Simulation summary

We ran DFT (r2SCAN) on molybdenum impurity atoms dissolved in IrO2 [P4_2/mnm] (Δμ_i ≤ 0 and vacancy E_f ≥ 0 as the only bounds on the rich limits, no limits from other compounds) (remark: this method missed its lab check; this route is in doubt) and found that its equilibrium activation energy of diffusion by Ir vacancies, from its most stable site (Ir-rich) is 7.93 eV and its equilibrium activation energy of diffusion by Ir vacancies, from its most stable site (O-rich) is 5.08 eV.